Calculations on AsBiLi2Sr4Te2 (Pmmn, No. 59) with r2SCAN+rVV10 yield an atomic volume of 30.6 Å³/atom.

With r2SCAN meta-GGA, we obtain for AlO6SbTi (P42nm, No. 102) an atomic volume of 10.3 Å³/atom.

Calculations on B6CLi (Amm2, No. 38) with r2SCAN meta-GGA yield an atomic volume of 7.4 Å³/atom.

Calculations on the magnesium zinc nitride Mg2ZnN2 (Ibam, No. 72) with r2SCAN meta-GGA yield an atomic volume of 13.3 Å³/atom.

With DFT (PBEsol), we obtain for C2Hf3Sb2 (P-3m1, No. 164) an atomic volume of 18.7 Å³/atom.

Calculations on Ni2O14Re2SnTe (P3, No. 143) with r2SCAN+U+rVV10 yield an atomic volume of 13.3 Å³/atom.

With r2SCAN meta-GGA, we obtain for Y5Rh4 intermetallic (Pnma, No. 62) an atomic volume of 22.0 Å³/atom.

Calculations on the barium tungsten oxide BaW6O12 (R-3, No. 148) with r2SCAN meta-GGA yield an atomic volume of 12.6 Å³/atom.

With r2SCAN+rVV10, we obtain for Ba2O7Ra2 (P2/m, No. 10) an atomic volume of 18.1 Å³/atom.

Calculations on Zr5Sn4 intermetallic (P63/mcm, No. 193) with DFT-LDA yield an atomic volume of 21.1 Å³/atom.

Calculations on antiperovskite OSnSr3 with r2SCAN+rVV10 yield an atomic volume of 26.9 Å³/atom.

Calculations on LuTiN2 (R-3m) with r2SCAN meta-GGA yield an atomic volume of 11.2 Å³/atom.